We ran r2SCAN meta-GGA on Ca<sub>2</sub>NiAl<sub>4</sub>Sn<sub>2</sub> in I4/mmm and found that its Ca 3d partial density of states at the Fermi level per eV per Ca atom is 0.47, its Ni 3d partial density of states at the Fermi level per eV per Ni atom is 0.26, its Al 3p partial density of states at the Fermi level per eV per Al atom is 0.13, its Sn 5s partial density of states at the Fermi level per eV per Sn atom is 0.021 and its Sn 5p partial density of states at the Fermi level per eV per Sn atom is 0.34.
We ran r2SCAN meta-GGA on Ti<sub>5</sub>Pt<sub>2</sub>C<sub>3</sub> in R-3m and found that its Ti 3d partial density of states at the Fermi level per eV per Ti atom is 0.88, its Pt 5d partial density of states at the Fermi level per eV per Pt atom is 0.33 and its C 2p partial density of states at the Fermi level per eV per C atom is 0.10.